Simulation summary

Ba₃SrRh₂O₉ (space group P-3m1, no. 164)
functional: r2SCAN
Rh–O nearest-neighbor distance: 1.89 Å
Sr–O nearest-neighbor distance: 2.34 Å
Ba–O nearest-neighbor distance: 2.88 Å

Ba₂SrWO₆ (space group Pn-3, no. 201)
functional: r2SCAN
E_form: -2.98 eV/atom

Er3Al5O12 (space group Ia-3d)
functional: r²SCAN shifted to the HSE06 gap
threshold energy for direct absorption of 10 per micrometer: 7.58 eV
α_dir(589 nm): 0.00 per μm
limiting efficiency of a 0.5-micrometre-thick solar cell based on the direct absorption spectrum: 0.0 %

Sc₂HfCo (space group Cmcm, no. 63)
functional: r2SCAN
log-log slope of magnetic moment versus volume: 6.62
K: 80.4 GPa